DFT results

hexagonal MoPd5 in P-62m, (10-10) face, 4.1 Å film by N12 => near-Fermi-level density of states (DOS, window half-width ≈ 0.2 eV) 1.757 states/eV per atom
hexagonal Ta4C2SbAs in P-6m2 by r²SCAN => near-Fermi-level density of states (DOS, window half-width ≈ 0.2 eV) 0.400 states/eV per atom
orthorhombic NiCuAl in Cmcm, (001) face, 3.8 Å film by r²SCAN (remark: doubtful) => near-Fermi-level density of states (DOS, window half-width ≈ 0.2 eV) 0.530 states/eV per atom
trigonal Ba2MgSn6 in P-3m1, (10-10) face, 18.0 Å film by r²SCAN (remark: doubtful) => near-Fermi-level density of states (DOS, window half-width ≈ 0.2 eV) 0.281 states/eV per atom
tetragonal Ru2NiAl3 in P4/mmm by HSE => near-Fermi-level density of states (DOS, window half-width ≈ 0.2 eV) 0.324 states/eV per atom
HfTiN2 in P63/mmc by rev-vdW-DF2 => near-Fermi-level density of states (DOS, window half-width ≈ 0.2 eV) 0.072 states/eV per atom
platinum, (111)-cut slab, about 9 Å thick by LDA => near-Fermi-level density of states (DOS, window half-width ≈ 0.2 eV) 1.899 states/eV per atom
rhombohedral Ca4Pt3 in R-3m, (0001) face, 7.9 Å film by GGA-PBEsol => near-Fermi-level density of states (DOS, window half-width ≈ 0.2 eV) 0.275 states/eV per atom